Compound	Space group	System	Theory	Remark	Result
LiNb2O5	P1	(10-1) surface	r2SCAN	may be polar	surface energy 0.91 J/m2
OsGe	P213	-	r2SCAN	-	shear modulus 72 GPa; Young's modulus 193 GPa
La2AsI2	P-3m1	-	rev-vdW-DF2	-	volume 36.1 Å³/atom
BiTaO4	Pnna	-	r2SCAN	-	net magnetic moment 0.00 μB/atom
ordered Ta1.5Nb0.5C	P3m1	-	r2SCAN	-	shear modulus 140 GPa; Young's modulus 356 GPa
Ga2AlTe3	C2/m	-	r2SCAN+rVV10	-	volume 30.9 Å³/atom
LiTa3O8	C2/c	-	r2SCANh	without LO-TO splitting	highest zone-center phonon frequency 927 cm-1
SrSbO2Cl	Cmcm	-	r2SCAN+rVV10	-	bulk modulus 59 GPa
Hg2ZnS3	Imm2	-	r2SCAN	-	net magnetic moment 0.00 μB/atom
ordered TbGe0.25Si0.75	Pmm2	(110) surface	r2SCAN	-	surface energy 1.17 J/m2
rock-salt YSb	-	-	r2SCAN	-	ratio of the second-greatest to the greatest of the three principal plasma energies 1; share of sunlight that a flat surface absorbs 60 %; transmittance of daylight through a film 10 nm thick 35 %; plasmonic quality −ε1/ε2 at 633 nm 0.00; reflectance at 633 nm 40 %; contrast of the reflectance between polarisations at 633 nm 0 points
Sc4Ag3Zn	P4/mmm	-	r2SCAN	-	net magnetic moment 0.00 μB/atom